Computed values

| Formula | Space group | Case | Theory | Remark | Result |
|---|---|---|---|---|---|
| ordered Hf0.5Zr0.5O2 | Pc | tantalum-for-hafnium substitution complexed with a strontium-for-hafnium substitution, polar orthorhombic phase, Hf and Zr in alternate (001) planes, charge 0, spin 1/2, about C1 symmetry, nucleus: Zr with 7 O at 2.01 to 2.33 Å, 2.1 Å from the atom with the most spin | DD-PBE0 on HSE06 geometries | this charge is never the stable one; the isotropic part lacks core polarization | axial ⁹¹Zr hyperfine coupling b (A∥ = a + 2b) 0.82 MHz |
| anatase TiO2 (I41/amd) doped with Ta on 1.56% of the Ti sites (4.6×10²⁰ cm⁻³) | - | periodic array of neutral dopants, at the undoped r2SCAN lattice, no spin-orbit coupling | r²SCAN | not checked against measurements | Fermi level above the conduction band edge (undoped host with as many electrons in rigid bands) 0.213 eV; density of states at the Fermi level (undoped host with as many electrons in rigid bands) 3.6e+21 per eV per cm³ |
| F⁻ attack on the Si-Si bond of SiH3-SiH3 in aqueous solution (silicon cluster model) | - | 4 further explicit waters, etchant at 1 mol/L, associative path | DLPNO-CCSD(T)/CBS//B3LYP-D4 plus ωB97M-V/SMD solvation | this method missed its lab check; no saddle was found, so a constrained structure stands in for it | Gibbs energy of the second transition state relative to the separated reactants (Si-Si breaks, 25 °C) 85.8 kJ/mol; Gibbs energy of the third transition state relative to the separated reactants (Si-O forms, 25 °C) 89.7 kJ/mol |
| AlN | - | sulfur-for-nitrogen substitution complexed with a hafnium-for-aluminum substitution, in its lowest form at each charge | DD-r2SCAN | the pair may not be bound; not checked against measurements | lowest principal value of the elastic dipole (positive if it expands the crystal) (charge +2, Fermi level at the valence band top) 26.2 eV; middle principal value of the elastic dipole (positive if it expands the crystal) (charge +2, Fermi level at the valence band top) 26.2 eV; highest principal value of the elastic dipole (positive if it expands the crystal) (charge +2, Fermi level at the valence band top) 31.2 eV |
| gas-phase abstraction reaction of SnCl2 with CH3 to give SnCl and CH3Cl | - | - | PW6B95-D3(BJ)//ωB97X-D3(BJ) | - | reaction enthalpy at 298 K 47.9 kJ/mol |
| the aqueous cleavage of the Si-O bond of SiF3-OSi(OSiH3)3 (a cluster model of SiO2) by water (helped by H3PO4) | - | 3 further explicit waters, etchant at 1 mol/L, an alternative to the lowest path found, associative path | LC-ωPBE-D3(BJ)/SMD//B3LYP-D4 | this method missed its lab check; rough, as a constrained structure stands in for a saddle | Gibbs energy barrier at 25 °C (largest rise from the reactants or any minimum reached first) 45.8 kJ/mol |
| InGaZnO4 in the amorphous phase | - | O atom (neighbours Ga at 1.86 Å (which has 3 O), Ga at 1.88 Å (5 O), Zn at 1.92 Å (5 O); 2.76 Å from the defect) at an O vacancy holding one H (charge -1; as H on metal; the missing O was bonded to 1 In, 2 Ga and 1 Zn; nearest metals Ga at 1.5 Å, Zn at 1.7 Å, In at 2.4 Å, Ga at 2.5 Å and Ga at 2.9 Å) | r²SCAN | such values missed their lab check; a learned potential made the glass; it may ionize in a larger cell; metals trap two of the electrons, and in HSE06 such forms are almost never as stable as charge +1 | quadrupole coupling C_Q of ¹⁷O 4.88 MHz; field-gradient asymmetry η 0.73 |
| tin in place of an ruthenium atom in amorphous Ru80P20 | - | mean over sites | r²SCAN | not checked against measurements; a learned potential made the glass | substitution energy (against bulk Sn and bulk Ru) 0.00 eV |
| a-HfO2 on a-In2O3 | - | O atom (bonded to 1 H at 0.98 Å and 3 In at 2.19 to 2.28 Å; bonded to the added H; 3.1 Å into the amorphous In2O3 from the interface) at an In vacancy with added 3 H (charge +6; 3.0 Å into the amorphous In2O3 from the interface) in a stack | PBEsol ΔSCF on HSE06 geometries | atoms' shifts narrowly missed their lab check; one small model of the interface; includes a wider rearrangement of the stack; an unsure alignment | core-level O 1s binding-energy shift (relative to the same atom without the defect) 2.38 eV; initial-state part of the O 1s shift (relative to the same atom without the defect) 1.69 eV; final-state (screening) part of the O 1s shift (relative to the same atom without the defect) 0.69 eV |
| indium gallium oxide (amorphous, 1 In per 1 Ga) | - | H atom (neighbours In at 1.80 Å (which has 4 O), Ga at 1.92 Å (4 O); nearest O at 2.51 and 2.69 Å; H at 2.05 Å) at an O vacancy holding two H (charge 0; as two H on metals; the missing O was bonded to 2 In and 2 Ga; nearest metals Ga at 2.2 Å, Ga at 2.2 Å, In at 2.3 Å, In at 2.8 Å and In at 3.4 Å) | LAK on r2SCAN geometries | such values missed their lab check, which had only other elements; a learned potential made the glass | quadrupole coupling C_Q of ²H 0.063 MHz; field-gradient asymmetry η 0.15 |
| thermal atomic layer deposition of Mo on Mo(110) using Mo(CH2CHCHCH2)3, O2 and H2, pulsed in that order | - | doses: 10 Pa for 2 s then 100 Pa for 10 s then 100 Pa for 10 s, with 5 s purges | a mean-field microkinetic model on r2SCAN+rVV10//rev-vdW-DF2 (worse than guessing on published processes) | this model missed its lab check; depends on steps whose barriers are unknown; the precursor already loosens a ligand as it lands; the model has no sink for the precursor's carbon, so any that stays limits growth; saturation is unsure, as dense layers rebuild the surface; self-limited growth, with solid MoO2 favoured; not yet steady | net Mo growth per cycle (300 °C) 0.38 atoms/nm² |
| pristine TiN (100) facet | - | Zr atom (in Cl3Zr; bonded to 3 Cl, and to N of the surface) of the adsorbed product of the step ZrCl4 → ZrCl3* + Cl*, coverage 0.86 per nm² | r2SCAN+rVV10 | the product may have lower forms | shortest bond length Zr-Cl 2.41 Å; longest bond length Zr-Cl 2.44 Å; bond length Zr-N (to the surface) 2.08 Å; height above the adsorbate-free surface's top heavy atom 2.2 Å |
| Pd_1 on clean TiC(100) | - | - | RPBE | the same calculation in r2SCAN+rVV10 missed its lab check on metal adatoms | adsorption energy from the free atom (negative if bound) -2.542 eV |
| AlAs | F-43m | Si on Al's site at the Al core of the 90° Shockley partial, Burgers vector 1/6⟨112⟩, line along ⟨110⟩, glide plane (111), core structure: glide set, with the double-period reconstruction, one defect per 16.1 Å of line | r²SCAN | - | distance from Si to its nearest atom (at the core, charge +1) 2.38 Å; Löwdin charge of Si (at the core, charge +1) 0.22 e; distance of its best site from the core's centre (charge +1) 1.1 Å; excess Voronoi volume of its best site in the clean core (charge +1) 1.8 % |
| beta-PbF2 (111) | - | reaction Pb* + 2 F* + 2 HCOOH(g) → Pb vacancy + Pb(HCOO)2(g) + 2 HF(g) at a top Pb atom (originally bonded to 7 F), 1.35 nm² cell | rev-vdW-DF2//r2SCAN+rVV10 | r2SCAN+rVV10 missed its lab check on which materials etch; may include a rearrangement of the surface; the vacancy's form may be peculiar to r2SCAN+rVV10 | overall reaction energy per atom removed 2.94 eV |
| antipolar orthorhombic Pbca HfO2 with a lanthanum cation fraction of 12.5% and a compensating oxygen-vacancy concentration of 3.12% of O sites | - | clamped to the polar phase's (001) plane at -2% biaxial strain, in its own lowest orientation, one quasi-random Hf28La4O62 cell | HSE06 on r2SCAN+rVV10 geometries | not checked against measurements; the polar phase is strongly distorted | highest filled level relative to the polar Pca21 film's (aligned at the anions) -0.19 eV; lowest empty level relative to the polar Pca21 film's (aligned at the anions) -0.27 eV |
| interstitial H near the interface of pseudomorphic Al0.5Ga0.5N on GaN(0001) | - | 5.1 Å into the GaN from interface 2, the N face, (000-1), of GaN against Al0.5Ga0.5N, bonded to 1 N at charge +1, bonded to 3 Ga at charge -1 | HSE | one site in one model; shallow levels aren't counted; its depth differs with its charge | stable charge with the Fermi level at the VBM of GaN 1 e; stable charge with the Fermi level at the CBM of GaN -1 e |
| decomposition of surface-bound CH3OH to surface-bound CH2OH and H on Rh(211) with 5.6 coadsorbed Cl atoms per nm² | - | 1.07 nm² cell | r2SCAN+rVV10//rev-vdW-DF2 | the same calculation in rev-vdW-DF2 missed its lab check on clean surfaces' barriers; the barrier may be too high, as the path starts above the reactants' lowest state; any barrier to entering the layer is left out; the slab's lower magnetic state isn't used | energy of the transition state relative to the gas-phase reactant -0.13 eV |
| amorphous phase of In-Ga-Zn-O with 4:1:1 cation stoichiometry | - | In atom (with a share of the trapped electrons; neighbours O at 2.08, 2.15 and 2.16 Å; nearest metal Zn at 2.74 Å; 1.78 Å from the defect) at an O vacancy with one H 4.2 Å away (charge -1; as H on metal; the missing O was bonded to 1 In and 2 Ga; the metals nearest to the vacant site are Zn at 1.7 Å, In at 1.8 Å, In at 2.3 Å, In at 2.4 Å and Ga at 3.5 Å) | HSE06 on r2SCAN geometries | such values missed their lab check, which had only other elements; a learned potential made the glass; metals trap two of the electrons, and in HSE06 such forms are almost never as stable as charge +1 | quadrupole coupling C_Q of ¹¹⁵In -323 MHz; field-gradient asymmetry η 0.54 |
| gaseous Zn(dmp)2 | - | name: bis(3-dimethylaminopropyl)zinc | G0W0@ωB97X-D3(BJ)//ωB97X-D3(BJ) | - | binding energy of occupied level 1 (counted from the highest, with levels of like energy grouped) 7.6 eV |
| Br/CoSi2(111) (Si-Co-Si trilayer termination) at 16.4 Br nm⁻², from the clean surface | - | removal of one surface atom as SiBr4(g), 1.10 nm² cell | RPBE//r2SCAN+rVV10 | not checked against measurements; a rebuilt layer, which a real surface needn't reach; an upper bound; r2SCAN+rVV10's magnetism here may be an artefact | removal energy (at the easiest site found, with any ligands taken from the surface) -1.89 eV |
| zinc-blende GaP | F-43m | Mg on Ga's site next to a vacancy of P, charge -1, spin 1/2, about Cs symmetry, nucleus: P with 4 Ga at 2.35 to 2.38 Å, 2.38 Å from the atom with the most spin, mean of 2 alike | HSE | the isotropic part lacks core polarization | principal ³¹P hyperfine value (smallest in size) 115 MHz; principal ³¹P hyperfine value (middle in size) 118 MHz; principal ³¹P hyperfine value (largest in size) 173 MHz |
| OH-covered wurtzite ZnO(0001) with 5.6 bridging OH groups per nm² | - | reaction O-InEt2* + H2O → O-InEt(OH)* + C2H6 (co-reactant's ligand exchange; following O-H* + InEt3 → O-InEt2* + C2H6; the grafted In is bonded to one O and one OH of the surface), 1.08 nm² cell | r2SCAN+rVV10 | the polar slab has an unscreened field | zero-point correction to the adsorption energy before reaction 0.14 eV; zero-point correction to the reaction energy (from the separated reactants to the separated products) 0.10 eV |
| GaN(10-10) surface with one NH2 on every surface Ga atom and one H on every surface N atom | - | etch step *Ga + *NH2 + HF(g) + HF(g) → *Ga-F + HF(g) + NH3(g) (HF turning NH2 into NH3, with a second HF as the proton's relay), 0.99 nm² cell | HSE06-D3(BJ)//r2SCAN+rVV10 | not checked against measurements; a higher saddle may lie on the way; the saddle covers only a later part of the step; the saddle covers only part of the step | activation barrier (from the start of the path) 1.00 eV; transition-state energy (relative to the separated reactants) -1.11 eV; reverse barrier (from the adsorbed products) 0.64 eV; overall barrier (largest rise from any state to a later one, desorption included) 1.27 eV |
| initially bare Ag(100), after adsorbing 3.0 O per nm² | - | 1.33 nm² cell | rev-vdW-DF2//r2SCAN+rVV10 | r2SCAN+rVV10 missed its lab check on level shifts | work function 5.17 eV; change in work function from the unmodified surface 0.64 eV |
| alpha-Al2O3 | - | hydrogen in an interstitial position complexed with a zinc-for-aluminum substitution, net spin 0 μB at charge 0 and 1 μB at charge -1, in a metastable form at charge 0 | HISS | one charge is never the lowest (negative U); such values missed their lab check | relaxation energy (charge 0, from the geometry of charge -1) 4.57 eV |
| (-111)-oriented monoclinic ZrO2 after surface hydroxylation (4.5 × 10¹⁴ OH/cm² in bridging sites) | - | C atom (bonded to 3 H and Hf) of intact adsorbed Hf(MeCp)2Me(OMe), coverage 0.75 per nm² | HSE06 ΔSCF on r2SCAN+rVV10 geometries | not checked against measurements | core-level C 1s binding-energy shift (relative to C bonded to 3 H and Hf in gaseous Hf(MeCp)2Me(OMe)) -0.54 eV |
| interstitially incorporated Ca in amorphous Zr2Al2O7 | - | charge +2, mean over cells | PBEsol on r2SCAN geometries | not checked against measurements; a learned potential made the glass; a lower path may be missing | barrier to migrate 10 Å from its lowest site 4.08 eV |
| O_i near the SiO2/4H-SiC(11-20) interface | - | 7.4 Å into the 4H-SiC from interface 2, bonded to 1 C + 1 Si at charge 0, bonded to 4 Si at charge -2 | TASK | one site in one model; a metastable level in HSE06; the same calculation in HSE06 missed its lab check | transition level above valence band of 4H-SiC (-1/-2) 1.08 eV |
| gas-phase abstraction reaction of Zn(C2H5)2 with CH3 to give Zn(C2H4)(C2H5) and CH4 | - | - | CCSD(T)//ωB97X-D3(BJ) | - | reaction enthalpy at 298 K -46.6 kJ/mol |
| CuAl2 | I4/mcm | mode I cleavage on (110), C16 structure, cut between atomic planes 1.35 Å apart, with 1 Al per cell outermost on one side and 2 Al per cell on the other | r²SCAN | not checked against measurements | relaxed work of separation (both faces together, in the 1×1 cell) 2.42 J/m²; rigid work of separation (both faces together, unrelaxed) 2.52 J/m²; peak traction (in rigid separation) 17.0 GPa; opening at the peak traction 0.52 Å; rigid work of separation per broken bond 0.36 eV |
| α-MoTe2 | - | chromium in an interstitial position | r2SCAN+rVV10 with HSE06 band edges | a lower state may be missing; such peaks were too low in GaN | emission peak if radiative (hole capture at charge 0) 0.75 eV |